First-principles data

r2SCAN gives an O vacancy with added H near the interface of amorphous SiO2 on amorphous InGaZnO4 (1.3 Å into the amorphous InGaZnO4 from interface 1) (remark: one site in one model; a lower structure may be missing; the passivant doesn't stay bonded at the defect; includes a wider rearrangement of the stack; not checked against measurements) a DFT reaction energy of passivation against H2 molecules, EF at mid-gap in amorphous InGaZnO4 (negative values exothermic) of -1.59 eV.
HISS predicts that a Si vacancy with added H near the interface of SiO2 on the polar faces of 4H-SiC (interface 1 (SiO2 on the silicon face, (0001), of 4H-SiC), 3.2 Å into the 4H-SiC) (remark: one site in one model; the defect moves or rebonds away from this site; not checked against measurements) has a reaction energy ΔE for passivation with H2 molecules as the atom reservoir (ΔE < 0 if exothermic, EF at midgap in 4H-SiC) of -1.73 eV.